Calculated properties

crystal  system  method  remark  result
amorphous In2O3  In atom (bonded to 6 O; 2.61 Å from the defect) at interstitial H (charge +1; as a hydroxyl; nearest metals In at 2.6 Å, In at 2.6 Å, In at 2.6 Å, In at 2.7 Å and In at 2.8 Å)  r²SCAN  not checked against measurements; a learned potential made the glass; without the cell's charged background, about 0.2 eV higher per unit of positive charge; with the core hole its sign may differ  initial-state chemical shift of the In 1s binding energy from its mean in the defect-free film -0.13 eV; initial-state In 1s core-level binding energy shift relative to the same atom in the defect-free structure 0.26 eV
amorphous oxide with a metal composition of In:Ga:Zn = 3:2:1  In atom (bonded to 6 O; 3.31 Å from the defect) at an O vacancy (charge 0; the missing O was bonded to 1 In, 1 Ga and 1 Zn; nearest metals In at 1.8 Å, Ga at 2.5 Å, Zn at 2.6 Å, Zn at 2.7 Å and In at 3.3 Å)  r²SCAN  not checked against measurements; a learned potential made the glass; it may ionize in a larger cell; with the core hole its sign may differ  initial-state chemical shift of the In 1s binding energy from its mean in the defect-free film 0.26 eV; initial-state In 1s core-level binding energy shift relative to the same atom in the defect-free structure -0.12 eV
amorphous In-Ga-Zn oxide (In:Ga:Zn = 10:1:1)  In atom (bonded to 4 O; to 5 O without the defect; 2.43 Å from the defect) at an O vacancy (charge 0; the missing O was bonded to 4 In; nearest metals In at 1.8 Å, In at 2.0 Å, In at 2.4 Å, In at 2.7 Å and In at 3.9 Å)  r²SCAN  not checked against measurements; a learned potential made the glass; with the core hole its sign may differ  initial-state chemical shift of the In 1s binding energy from its mean in the defect-free film 0.51 eV; initial-state In 1s core-level binding energy shift relative to the same atom in the defect-free structure 0.51 eV
amorphous oxide of In and Ga in the atomic ratio 1:2  In atom (bonded to 6 O; 2.91 Å from the defect) at interstitial H (charge +1; as a hydroxyl; nearest metals Ga at 2.3 Å, Ga at 2.5 Å, Ga at 2.6 Å, In at 2.8 Å and In at 2.9 Å)  r²SCAN  not checked against measurements; a learned potential made the glass; without the cell's charged background, about 0.2 eV higher per unit of positive charge; with the core hole its sign may differ  initial-state chemical shift of the In 1s binding energy from its mean in the defect-free film -0.27 eV; initial-state In 1s core-level binding energy shift relative to the same atom in the defect-free structure 0.22 eV
amorphous oxide with a metal composition of In:Ga:Zn = 1:4:1  In atom (bonded to 6 O; 3.98 Å from the defect) at an O vacancy holding one H (charge -1; as H on metal; the missing O was bonded to 3 Ga; nearest metals Ga at 1.5 Å, Ga at 2.1 Å, Ga at 2.4 Å, Ga at 3.7 Å and Ga at 3.8 Å)  r²SCAN  not checked against measurements; a learned potential made the glass; metals trap two of the electrons, and in HSE06 such forms are almost never as stable as charge +1; without the cell's charged background, about 0.2 eV higher per unit of positive charge; with the core hole its sign may differ  initial-state chemical shift of the In 1s binding energy from its mean in the defect-free film -0.34 eV; initial-state In 1s core-level binding energy shift relative to the same atom in the defect-free structure -0.01 eV
amorphous oxide with a metal composition of In:Ga:Zn = 3:1:1  In atom (neighbours O at 2.09, 2.10, 2.28 and 2.29 Å; H at 1.91 Å; nearest metal Ga at 3.19 Å; 1.91 Å from the defect) at an O vacancy holding one H (charge +1; as H on metal; the missing O was bonded to 4 In; nearest metals In at 2.1 Å, In at 2.2 Å, In at 2.6 Å, In at 2.6 Å and In at 3.7 Å)  r²SCAN  not checked against measurements; a learned potential made the glass; without the cell's charged background, about 0.2 eV higher per unit of positive charge; with the core hole its sign may differ  initial-state chemical shift of the In 1s binding energy from its mean in the defect-free film 0.78 eV; initial-state In 1s core-level binding energy shift relative to the same atom in the defect-free structure 0.33 eV
InGaZnO4 (amorphous, low density, 4.75 g/cm³)  In atom (bonded to 5 O; 2.63 Å from the defect) at an O vacancy (charge +2; the missing O was bonded to 1 In, 1 Ga and 2 Zn; nearest metals Zn at 1.9 Å, Ga at 2.2 Å, In at 2.6 Å, Zn at 2.7 Å and Zn at 3.0 Å)  r²SCAN  not checked against measurements; a learned potential made the glass; includes a lasting rearrangement of the glass; without the cell's charged background, about 0.2 eV higher per unit of positive charge; with the core hole its sign may differ  initial-state chemical shift of the In 1s binding energy from its mean in the defect-free film 0.16 eV; initial-state In 1s core-level binding energy shift relative to the same atom in the defect-free structure 0.04 eV
amorphous oxide of In and Zn in the atomic ratio 5:1  In atom (neighbours O at 2.02, 2.12, 2.15, 2.17 and 2.20 Å; nearest metal In at 3.17 Å; 2.36 Å from the defect) at an O vacancy (charge +2; the missing O was bonded to 4 In; nearest metals In at 2.2 Å, In at 2.2 Å, In at 2.4 Å, In at 2.4 Å and In at 3.0 Å)  r²SCAN  not checked against measurements; a learned potential made the glass; without the cell's charged background, about 0.2 eV higher per unit of positive charge; with the core hole its sign may differ  initial-state chemical shift of the In 1s binding energy from its mean in the defect-free film -0.08 eV; initial-state In 1s core-level binding energy shift relative to the same atom in the defect-free structure 0.28 eV
amorphous oxide of In and Zn in the atomic ratio 1:2  In atom (neighbours O at 2.09, 2.17, 2.17, 2.17 and 2.39 Å; H at 1.92 Å; nearest metal Zn at 2.86 Å; 1.92 Å from the defect) at interstitial H (charge -1; as H on metal; nearest metals In at 1.9 Å, In at 2.0 Å, Zn at 2.8 Å, In at 2.9 Å and Zn at 3.1 Å)  r²SCAN  not checked against measurements; a learned potential made the glass; usually not the lowest form at this charge; without the cell's charged background, about 0.2 eV higher per unit of positive charge; with the core hole its sign may differ  initial-state chemical shift of the In 1s binding energy from its mean in the defect-free film -0.16 eV; initial-state In 1s core-level binding energy shift relative to the same atom in the defect-free structure -0.14 eV
amorphous oxide with a metal composition of In:Ga:Zn = 1:3:6  In atom (bonded to 5 O; 2.96 Å from the defect) at interstitial H (charge +1; as a hydroxyl; nearest metals Zn at 2.3 Å, Zn at 2.4 Å, Zn at 2.8 Å, Zn at 2.9 Å and In at 2.9 Å)  r²SCAN  not checked against measurements; a learned potential made the glass; without the cell's charged background, about 0.2 eV higher per unit of positive charge; with the core hole its sign may differ  initial-state chemical shift of the In 1s binding energy from its mean in the defect-free film 0.20 eV; initial-state In 1s core-level binding energy shift relative to the same atom in the defect-free structure 0.10 eV
amorphous oxide of In and Ga in the atomic ratio 1:5  In atom (neighbours O at 2.14, 2.17, 2.24, 2.25 and 2.40 Å; H at 1.72 Å; nearest metal Ga at 3.11 Å; 1.72 Å from the defect) at interstitial H (charge -1; as H on metal; nearest metals In at 1.7 Å, Ga at 2.3 Å, Ga at 2.7 Å, Ga at 2.9 Å and Ga at 3.0 Å)  r²SCAN  not checked against measurements; a learned potential made the glass; usually not the lowest form at this charge; includes a lasting rearrangement of the glass; without the cell's charged background, about 0.2 eV higher per unit of positive charge; with the core hole its sign may differ  initial-state chemical shift of the In 1s binding energy from its mean in the defect-free film -0.40 eV; initial-state In 1s core-level binding energy shift relative to the same atom in the defect-free structure -0.21 eV
amorphous oxide with a metal composition of In:Ga:Zn = 5:1:6  In atom (bonded to 4 O; to 5 O without the defect; 2.31 Å from the defect) at an O vacancy (charge +2; the missing O was bonded to 2 In and 2 Zn; nearest metals Zn at 2.1 Å, In at 2.2 Å, In at 2.3 Å, Zn at 2.4 Å and Zn at 3.2 Å)  r²SCAN  not checked against measurements; a learned potential made the glass; without the cell's charged background, about 0.2 eV higher per unit of positive charge; with the core hole its sign may differ  initial-state chemical shift of the In 1s binding energy from its mean in the defect-free film 0.47 eV; initial-state In 1s core-level binding energy shift relative to the same atom in the defect-free structure 0.53 eV
amorphous In-Zn oxide (In:Zn = 2:1)  In atom (bonded to 5 O and 1 H; to 6 O without the defect; 1.97 Å from the defect) at an O vacancy holding one H (charge +1; as H on metal; the missing O was bonded to 3 In and 1 Zn; nearest metals Zn at 2.0 Å, In at 2.1 Å, In at 2.2 Å, In at 2.8 Å and In at 3.5 Å)  r²SCAN  not checked against measurements; a learned potential made the glass; without the cell's charged background, about 0.2 eV higher per unit of positive charge; with the core hole its sign may differ  initial-state chemical shift of the In 1s binding energy from its mean in the defect-free film -0.10 eV; initial-state In 1s core-level binding energy shift relative to the same atom in the defect-free structure 0.60 eV
amorphous In-Ga-Zn oxide (In:Ga:Zn = 4:1:1)  In atom (bonded to 4 O; to 6 O without the defect; 2.99 Å from the defect) at interstitial H (charge -1; as a hydroxyl; nearest metals Zn at 2.5 Å, In at 2.5 Å, In at 2.7 Å, In at 2.8 Å and In at 3.0 Å)  r²SCAN  not checked against measurements; a learned potential made the glass; metals trap two of the electrons, and in HSE06 such forms are almost never as stable as charge +1; includes a lasting rearrangement of the glass; without the cell's charged background, about 0.2 eV higher per unit of positive charge; with the core hole its sign may differ  initial-state chemical shift of the In 1s binding energy from its mean in the defect-free film 0.56 eV; initial-state In 1s core-level binding energy shift relative to the same atom in the defect-free structure -0.10 eV
amorphous In-Ga oxide (In:Ga = 1:1)  In atom (bonded to 5 O; 3.54 Å from the defect) at an O vacancy holding one H (charge -1; as H on metal; the missing O was bonded to 1 In and 2 Ga; nearest metals Ga at 1.7 Å, In at 2.0 Å, Ga at 3.0 Å, Ga at 3.5 Å and Ga at 3.5 Å)  r²SCAN  not checked against measurements; a learned potential made the glass; it may ionize in a larger cell; metals trap two of the electrons, and in HSE06 such forms are almost never as stable as charge +1; includes a lasting rearrangement of the glass; without the cell's charged background, about 0.2 eV higher per unit of positive charge; with the core hole its sign may differ  initial-state chemical shift of the In 1s binding energy from its mean in the defect-free film -0.15 eV; initial-state In 1s core-level binding energy shift relative to the same atom in the defect-free structure -0.08 eV
amorphous oxide of In and Zn in the atomic ratio 1:1  In atom (neighbours O at 2.10, 2.15, 2.18, 2.24 and 2.62 Å; H at 1.82 Å; nearest metal In at 3.26 Å; 1.82 Å from the defect) at an O vacancy holding one H (charge -1; as H on metal; the missing O was bonded to 1 In and 3 Zn; nearest metals Zn at 2.2 Å, Zn at 2.2 Å, Zn at 2.2 Å, In at 2.3 Å and Zn at 2.7 Å)  r²SCAN  not checked against measurements; a learned potential made the glass; it may ionize in a larger cell; metals trap two of the electrons, and in HSE06 such forms are almost never as stable as charge +1; without the cell's charged background, about 0.2 eV higher per unit of positive charge; with the core hole its sign may differ  initial-state chemical shift of the In 1s binding energy from its mean in the defect-free film 0.19 eV; initial-state In 1s core-level binding energy shift relative to the same atom in the defect-free structure 0.10 eV
amorphous In-Ga-Zn oxide (In:Ga:Zn = 2:1:2)  In atom (bonded to 5 O; 3.41 Å from the defect) at an O vacancy with one H 3.5 Å away (charge -1; as H on metal; the missing O was bonded to 1 In, 1 Ga and 1 Zn; the metals nearest to the vacant site are Zn at 1.7 Å, In at 1.9 Å, In at 2.4 Å, Zn at 3.3 Å and In at 3.4 Å)  r²SCAN  not checked against measurements; a learned potential made the glass; it may ionize in a larger cell; metals trap two of the electrons, and in HSE06 such forms are almost never as stable as charge +1; without the cell's charged background, about 0.2 eV higher per unit of positive charge; with the core hole its sign may differ  initial-state chemical shift of the In 1s binding energy from its mean in the defect-free film 0.00 eV; initial-state In 1s core-level binding energy shift relative to the same atom in the defect-free structure 0.03 eV
amorphous oxide with a metal composition of In:Ga:Zn = 5:1:3  In atom (neighbours O at 2.10, 2.13, 2.13, 2.18, 2.27 and 2.31 Å; nearest metal Zn at 3.13 Å), defect-free, melt-quenched sample 5  r²SCAN  not checked against measurements; a learned potential made the glass  initial-state chemical shift of the In 1s binding energy from its mean in the defect-free film -0.45 eV
amorphous oxide with a metal composition of In:Ga:Zn = 2:1:3  In atom (bonded to 6 O; 3.69 Å from the defect) at an O vacancy holding one H (charge -1; as H on metal; the missing O was bonded to 2 In and 1 Ga; nearest metals Ga at 2.0 Å, In at 2.4 Å, In at 2.4 Å, Zn at 3.1 Å and Ga at 3.1 Å)  r²SCAN  not checked against measurements; a learned potential made the glass; it may ionize in a larger cell; metals trap two of the electrons, and in HSE06 such forms are almost never as stable as charge +1; includes a lasting rearrangement of the glass; without the cell's charged background, about 0.2 eV higher per unit of positive charge; with the core hole its sign may differ  initial-state chemical shift of the In 1s binding energy from its mean in the defect-free film -0.09 eV; initial-state In 1s core-level binding energy shift relative to the same atom in the defect-free structure -0.04 eV
amorphous In-Ga oxide (In:Ga = 3:1)  In atom (bonded to 6 O; 3.91 Å from the defect) at an O vacancy holding two H (charge 0; as two H on metals; the missing O was bonded to 3 In and 1 Ga; nearest metals In at 2.1 Å, Ga at 2.2 Å, In at 2.3 Å, In at 2.4 Å and In at 3.3 Å)  r²SCAN  not checked against measurements; a learned potential made the glass; with the core hole its sign may differ  initial-state chemical shift of the In 1s binding energy from its mean in the defect-free film -0.09 eV; initial-state In 1s core-level binding energy shift relative to the same atom in the defect-free structure 0.08 eV
amorphous oxide with a metal composition of In:Ga:Zn = 3:1:2  In atom (bonded to 5 O and 1 H; to 6 O without the defect; 2.04 Å from the defect) at an O vacancy holding one H (charge +1; as H on metal; the missing O was bonded to 1 In and 2 Zn; nearest metals Zn at 1.9 Å, Zn at 2.0 Å, In at 2.1 Å, In at 3.3 Å and Ga at 3.4 Å)  r²SCAN  not checked against measurements; a learned potential made the glass; without the cell's charged background, about 0.2 eV higher per unit of positive charge; with the core hole its sign may differ  initial-state chemical shift of the In 1s binding energy from its mean in the defect-free film 0.68 eV; initial-state In 1s core-level binding energy shift relative to the same atom in the defect-free structure 0.76 eV
amorphous oxide with a metal composition of In:Ga:Zn = 2:3:1  In atom (bonded to 6 O; to 5 O without the defect; 2.66 Å from the defect) at interstitial H (charge -1; as a hydroxyl; nearest metals In at 2.6 Å, In at 2.7 Å, In at 2.7 Å, In at 2.8 Å and In at 2.9 Å)  r²SCAN  not checked against measurements; a learned potential made the glass; it may ionize in a larger cell; metals trap two of the electrons, and in HSE06 such forms are almost never as stable as charge +1; includes a lasting rearrangement of the glass; without the cell's charged background, about 0.2 eV higher per unit of positive charge; with the core hole its sign may differ  initial-state chemical shift of the In 1s binding energy from its mean in the defect-free film 0.04 eV; initial-state In 1s core-level binding energy shift relative to the same atom in the defect-free structure -0.35 eV
amorphous In-Ga-Zn oxide (In:Ga:Zn = 1:1:4)  In atom (bonded to 6 O; 3.89 Å from the defect) at an O vacancy holding two H (charge 0; as two H on metals; the missing O was bonded to 2 In and 2 Zn; nearest metals In at 2.0 Å, Zn at 2.1 Å, Zn at 2.2 Å, In at 2.9 Å and Ga at 3.1 Å)  r²SCAN  not checked against measurements; a learned potential made the glass; with the core hole its sign may differ  initial-state chemical shift of the In 1s binding energy from its mean in the defect-free film -0.06 eV; initial-state In 1s core-level binding energy shift relative to the same atom in the defect-free structure -0.12 eV